Simulation summary

When Pd3AuZn4 (P4/mmm, no. 123) is calculated with r2SCAN, the computed band gap with SOC is 0.00 eV.
We ran r2SCAN on In2Ga3 (Fdd2) and found that its shortest Ga–Ga distance is 2.69 Å and its distance between the nearest indium and gallium atoms is 2.83 Å.
We ran HSE06 on AgNiAuF6 (P-31c) and found that its highest Ni on-site moment magnitude within atom-centered spheres is 1.76 μ_B, its highest Au on-site moment magnitude within atom-centered spheres is 1.01 μ_B and its highest F on-site moment magnitude within atom-centered spheres is 0.17 μ_B.
When Rb2Li2P2S6 (C2/m) is calculated with r2SCAN+rVV10, the average volume of rubidium atoms by Bader partitioning is 28.6 Å³, the average volume of lithium atoms by Bader partitioning is 3.9 Å³, the average volume of phosphorus atoms by Bader partitioning is 11.2 Å³ and the average volume of sulfur atoms by Bader partitioning is 35.2 Å³.